r2SCAN+rVV10 run on near-interface Si dangling-bond defect backed by one Si and two O in SiO2 on Si(111), 1.4 Å into the amorphous SiO2 from interface 1, total charge 0, reaction: Si• + H2 → Si-H + H (remark: one path at one site in one model; the released atom ends up bonded, not free; an end point may not be fully relaxed; the same calculation in HSE06 missed its lab check) finished: energy of the initial state with respect to the neutral dangling bond plus free H2 = -0.03 eV, reaction energy ΔE_r with non-interacting reactants and non-interacting products = 0.81 eV
HSE06 on r2SCAN geometries run on a-In-Zn-O (cation ratio In:Zn = 1:3), H atom (neighbours Zn at 1.67 Å (which has 3 O), Zn at 1.81 Å (3 O); nearest O at 2.84 and 2.84 Å) at an O vacancy holding two H (charge +2; as one H on metal and a hydroxyl; the missing O was bonded to 1 In and 3 Zn; nearest metals Zn at 2.0 Å, Zn at 2.3 Å, Zn at 2.4 Å, In at 2.4 Å and Zn at 3.2 Å) (remark: such values missed their lab check, which had only other elements; a learned potential made the glass) finished: C_Q (e²qQ/h) of ²H = 0.039 MHz, electric field gradient asymmetry parameter = 0.89